First-principles data

- Cd(NH3)2I2 (space group C2/m, #12): r²SCAN+rVV10 average Bader charge of Cd 1.07 e, average Bader charge of N -1.16 e, average Bader charge of H 0.42 e, average Bader charge of I -0.62 e